Calculated properties

the gas-phase reaction e + IrCl(PF₃) → Ir(PF₃) + Cl⁺ + 2e was studied in B2GP-PLYP-D3(BJ)//ωB97X-D3(BJ) (remark: not checked against measurements), where its thermochemical onset at 0 K equals 16.10 eV. Within rev-vdW-DF2, cyclo[CCCHCHCH] adsorbed on Al-terminated RuAl(100) precovered with 5.6 Cl per nm² (supercell area of 1.07 nm²) (remark: this method missed its lab check on clean surfaces; the layer rearranges into a higher form than its reference, and a lower one may exist; the search may have missed a lower arrangement of the layer) is found to have a reaction energy of formation from gaseous CH₄ and gaseous H₂ of 5.98 eV and a change in adsorption energy relative to the clean surface (positive = weaker binding) of 0.47 eV. Within r2SCAN meta-GGA, Sb substituting for Si at the (114)[1-10] symmetric tilt grain boundary in C11b WSi2 (substituting for Si 1.9 Å from the boundary plane, one solute atom per 0.82 nm²) (remark: not checked against measurements) is found to have a segregation energy from substitutional solution in the WSi₂ bulk (negative when the solute is bound) of -1.03 eV. Within ωB97M-V/SMD//B3LYP-D4, the aqueous cleavage of the Ge-N bond of Ge(OH)3-NHGeH3 (a cluster model of germanium oxynitride) by acid hydrolysis with H3O⁺ (plus 3 explicit H2O, etchant conc. 1 M, proceeding associatively) (remark: this method missed its lab check; in ωB97M-V/SMD it lies below a neighboring minimum, so is no barrier from that side) is found to have a ΔG‡(TS2, H transfer) measured from the separated reactants at 25 °C of -1.0 kJ/mol.